Cu$_2$O(100) with 5.6 bridging OH/nm² (model of native copper oxide), reaction BuSH → SBu* + H* (by S-H scission; BuSH = butanethiol), 1.43 nm² of surface per supercell / optB88-vdW//r²SCAN+rVV10 (remark: r2SCAN+rVV10 missed its lab check on barriers) / E$_{TS}$ − E$_{IS}$, with the adsorbed state as initial state (IS) 0.68 eV / E$_{TS}$ relative to the separated reactants -0.15 eV
amorphous InGaZnO4, O atom (bonded to 3 Ga; 2.63 Å from the defect) at an O vacancy holding one H (charge +1; as H on metal; the missing O was bonded to 1 Ga and 2 Zn; nearest metals Ga at 1.7 Å, Zn at 2.2 Å, Zn at 2.3 Å, Ga at 3.2 Å and Ga at 3.4 Å) / HSE06 on r²SCAN geometries (remark: such values missed their lab check; a learned potential made the glass) / ¹⁷O quadrupole coupling constant (C_Q) 4.01 MHz